DFT results

| Crystal | System | Functional | Remark | Result |
|---|---|---|---|---|
| fluorinated m-ZrO2(-111) with 18.0 F/nm² | reaction Zr(OiPr)3* + F* + iPrOH(g) → Zr(OiPr)4* + HF(g) at a top Zr atom (originally bonded to 6 F; already out on the surface, 6.4 Å from its lattice site), after surface restructuring, in a cell of 1.33 nm² | ωB97M-V//r²SCAN+rVV10 | not checked against measurements; includes a rearrangement of the surface; the surface has many rebuilt forms, and lower ones may exist; the surface is metastable, as it has a lower form | ligand uptake energy (negative = exothermic) 0.07 eV |
| non-crystalline Al2O3 carrying 7.2 OH per nm² of surface | Cl atom (bonded to Mo; accepting 2 H bonds from O; one of 4 alike) of intact adsorbed MoCl5, at a coverage of 0.90/nm² | r²SCAN on r²SCAN+rVV10 geometries | one small patch, and a learned potential made the glass; the surface is metastable, as it has a lower form | ground-state q_Bader(Cl) -0.51 e; final-state Bader charge of Cl, including the core-hole charge 0.07 e; Bader electrons gained by the adsorbate upon core-hole creation (overestimates the charge transfer) 0.17; full span of initial-state Cl 2p3/2 XPS shifts within the set of like atoms (highest − lowest) 0.30 eV |